Calculated properties

Task: estimate the r2SCAN meta-GGA result for B1 Ga4 P5 (R3m) (at p = 9 GPa).
Answer: hole mass (harmonic mean over directions) 0.246 m_e

Task: estimate the TASK result for C$_{28}$H$_{26}$Sn$_2$ (P$\bar{1}$) (remark: doubtful).
Answer: hole mass (harmonic mean over directions) 5.707 m_e

Task: estimate the DFT (PBEsol) result for Al1 Au1 Se4 Sn1 (I$\bar{4}$).
Answer: hole mass (harmonic mean over directions) 0.169 m_e, shear modulus (Hill average) 16.00 GPa, Young's modulus (Hill average) 41.50 GPa, elastic constant C11 47.01 GPa and elastic constant C12 22.45 GPa

Task: estimate the r2SCAN meta-GGA result for Mg6 S2 Se1 Te3 (P31m) (under biaxial strain of +1% in the (0001) plane) (remark: doubtful).
Answer: hole mass (harmonic mean over directions) 0.528 m_e

Q: What does optB88-vdW give for Cl6 Ge2 Pb1 (C2/m) (-2% axial strain in the [100] direction)?
A: The hole mass (harmonic mean over directions) is 2.470 m_e.

Q: What does BEEF-vdW give for C$_6$H$_8$Cl$_2$N$_2$Pd (P2/c) (under biaxial strain of -1% in the (010) plane)?
A: The hole mass (harmonic mean over directions) is 1.142 m_e.

Task: estimate the TASK result for NaAg3TiTe4 (P-43m).
Answer: hole mass (harmonic mean over directions) 0.537 m_e

Task: estimate the r2SCAN meta-GGA result for Ca2ScSbO6 (Fm-3m) (remark: doubtful).
Answer: hole mass (harmonic mean over directions) 1.172 m_e

Q: What does DFT (PBEsol) give for Cd3 S2 Se4 Zn3 (Pm)?
A: The hole mass (harmonic mean over directions) is 0.254 m_e.

Task: estimate the TPSS result for cubic ScPb$_2$TaO$_6$ (Fm$\bar{3}$m).
Answer: hole mass (harmonic mean over directions) 0.474 m_e

Task: estimate the TASK result for Ba1 I1 O6 Rh1 (P312).
Answer: hole mass (harmonic mean over directions) 4.503 m_e

Task: estimate the rVV10 result for AsOF (Cc) (+3% biaxial strain in the (100) plane).
Answer: hole mass (harmonic mean over directions) 1.441 m_e, energy relative to the unstrained cell 3.990 meV/atom and mean in-plane stress, positive in tension 1.188 GPa

Task: estimate the HSE06 hybrid DFT result for Mg2 O6 Sb1 Y1 (R3) (remark: doubtful).
Answer: hole mass (harmonic mean over directions) 3.348 m_e

Task: estimate the SG4 result for Ag3 Al1 Ga2 S6 (P31c) (+2.4% [11$\bar{2}$0] uniaxial strain, lateral dimensions fixed).
Answer: hole mass (harmonic mean over directions) 0.634 m_e

Q: What does DFT (PBEsol) give for Ba1 O3 Pd1 (P6$_3$/mmc)?
A: The hole mass (harmonic mean over directions) is 2.911 m_e.

Task: estimate the DFT-LDA result for ordered In$_{0.4}$Al$_{0.6}$P (R3m) (under biaxial strain of -2% in the (0001) plane).
Answer: hole mass (harmonic mean over directions) 0.291 m_e